| Crystal | Case | Functional | Remark | Result |
|---|---|---|---|---|
| free-standing (211) slab of antipolar orthorhombic (Pbca) HfO2 with 5 cation layers | indexed on a 10.0 × 5.2 × 5.0 Å cell, at -1.5% biaxial strain, bare | r2SCAN+rVV10 | not checked against measurements | interlayer separation Δz between cation planes 1 and 2 (plane 1 at the surface, two-face average) 2.982 Å; interlayer separation Δz between cation planes 2 and 3 (plane 1 at the surface, two-face average) 2.975 Å |
| a free-standing (110) film of 8 cation layers cut from polar orthorhombic (Pca21) Hf0.5Zr0.5O2 | polar axis c, Hf and Zr in alternate planes, with 1 HCl taken up on each face per 37 Å² cell | r2SCAN+rVV10 | not checked against measurements | interlayer separation Δz between cation planes 1 and 2 (plane 1 at the surface, two-face average) 1.454 Å; interlayer separation Δz between cation planes 2 and 3 (plane 1 at the surface, two-face average) 2.127 Å; interlayer separation Δz between cation planes 3 and 4 (plane 1 at the surface, two-face average) 1.546 Å; interlayer separation Δz between cation planes 4 and 5 (plane 1 at the surface, two-face average) 2.081 Å |
| M-phase (P21/c) ZrO2 (-111) film with 5 layers of metal ions and vacuum on both sides | with 2 H2O taken up on each face per 44 Å² cell | r2SCAN+rVV10 | not checked against measurements | interlayer separation Δz between cation planes 1 and 2 (plane 1 at the surface, two-face average) 3.165 Å; interlayer separation Δz between cation planes 2 and 3 (plane 1 at the surface, two-face average) 3.173 Å |
| isolated slab of 10 cation layers cut parallel to the (010) plane of β-Ga2O3 (space group C2/m) | indexed on a 12.2 × 3.0 × 5.8 Å cell, at +2% biaxial strain, bare | r2SCAN+rVV10 | not checked against measurements | interlayer separation Δz between cation planes 1 and 2 (plane 1 at the surface, two-face average) 1.705 Å; interlayer separation Δz between cation planes 2 and 3 (plane 1 at the surface, two-face average) 1.452 Å; interlayer separation Δz between cation planes 3 and 4 (plane 1 at the surface, two-face average) 1.539 Å; interlayer separation Δz between cation planes 4 and 5 (plane 1 at the surface, two-face average) 1.482 Å; interlayer separation Δz between cation planes 5 and 6 (plane 1 at the surface, two-face average) 1.523 Å |
| 6-cation-layer free-standing (10-10) slab of hexagonal wurtzite ZnO (P63mc) | 2×1 cell, with 5 H2O taken up on each face per 34 Å² cell | r2SCAN+rVV10 | not checked against measurements | interlayer separation Δz between cation planes 1 and 2 (plane 1 at the surface, two-face average) 2.796 Å; interlayer separation Δz between cation planes 2 and 3 (plane 1 at the surface, two-face average) 2.795 Å; interlayer separation Δz between cation planes 3 and 4 (plane 1 at the surface, two-face average) 2.795 Å |
| 4-cation-layer unsupported (001) slab of anatase TiO2 (space group I41/amd) | bare | r2SCAN+rVV10 | not checked against measurements | interlayer separation Δz between cation planes 1 and 2 (plane 1 at the surface, two-face average) 2.315 Å; interlayer separation Δz between cation planes 2 and 3 (plane 1 at the surface, two-face average) 2.405 Å |
| 5-cation-layer free-standing (110) slab of NaCl-type MgO (Fm-3m) | bare | r2SCAN+rVV10 | not checked against measurements | interlayer separation Δz between cation planes 1 and 2 (plane 1 at the surface, two-face average) 1.298 Å; interlayer separation Δz between cation planes 2 and 3 (plane 1 at the surface, two-face average) 1.541 Å |
| 6-cation-layer free-standing (10-10) slab of hexagonal wurtzite AlN (P63mc) | 2×1 cell, with 1 NH3 taken up on each face per 31 Å² cell | r2SCAN+rVV10 | not checked against measurements | interlayer separation Δz between cation planes 1 and 2 (plane 1 at the surface, two-face average) 2.689 Å; interlayer separation Δz between cation planes 2 and 3 (plane 1 at the surface, two-face average) 2.685 Å; interlayer separation Δz between cation planes 3 and 4 (plane 1 at the surface, two-face average) 2.686 Å |
| substrate-free alpha-Al2O3 film (R-3c corundum) with (10-10) orientation and 12 layers of cations | indexed on a 4.8 × 4.8 × 13.0 Å cell, in-plane lattice relaxed, with areas as cut, bare | r2SCAN+rVV10 | not checked against measurements | interlayer separation Δz between cation planes 1 and 2 (plane 1 at the surface, two-face average) 1.387 Å; interlayer separation Δz between cation planes 2 and 3 (plane 1 at the surface, two-face average) 1.474 Å; interlayer separation Δz between cation planes 3 and 4 (plane 1 at the surface, two-face average) 1.337 Å; interlayer separation Δz between cation planes 4 and 5 (plane 1 at the surface, two-face average) 1.410 Å; interlayer separation Δz between cation planes 5 and 6 (plane 1 at the surface, two-face average) 1.365 Å; interlayer separation Δz between cation planes 6 and 7 (plane 1 at the surface, two-face average) 1.390 Å |
| free-standing (110) film of 8 cation layers cut from zinc blende (F-43m) GaN | indexed on a 4.5 × 4.5 × 4.5 Å cell, bare | r2SCAN+rVV10 | not checked against measurements | interlayer separation Δz between cation planes 1 and 2 (plane 1 at the surface, two-face average) 1.340 Å; interlayer separation Δz between cation planes 2 and 3 (plane 1 at the surface, two-face average) 1.653 Å; interlayer separation Δz between cation planes 3 and 4 (plane 1 at the surface, two-face average) 1.568 Å; interlayer separation Δz between cation planes 4 and 5 (plane 1 at the surface, two-face average) 1.604 Å |
| free-standing (001)-cut membrane of rutile-structured SnO2 (P42/mnm) comprising 11 cationic layers | bare | r2SCAN+rVV10 | not checked against measurements | interlayer separation Δz between cation planes 1 and 2 (plane 1 at the surface, two-face average) 1.278 Å; interlayer separation Δz between cation planes 2 and 3 (plane 1 at the surface, two-face average) 1.799 Å; interlayer separation Δz between cation planes 3 and 4 (plane 1 at the surface, two-face average) 1.502 Å; interlayer separation Δz between cation planes 4 and 5 (plane 1 at the surface, two-face average) 1.653 Å; interlayer separation Δz between cation planes 5 and 6 (plane 1 at the surface, two-face average) 1.587 Å |
| a free-standing (100) film of 3 cation layers cut from cubic (fluorite, Fm-3m) CeO2 | bare | r2SCAN+rVV10 | not checked against measurements | interlayer separation Δz between cation planes 1 and 2 (plane 1 at the surface, two-face average) 2.760 Å |